Within rev-vdW-DF2, 3R-MoSe2 in R3m is found to have a volume of 20.5 Å³/atom.

Within DFT-HSE06, chalcopyrite CdGeP$_2$ is found to have a formation energy of -0.16 eV/atom. Experiment gives CdGeP2 (I-42d) a formation enthalpy of -97.2 kJ/mol, or -0.252 eV/atom.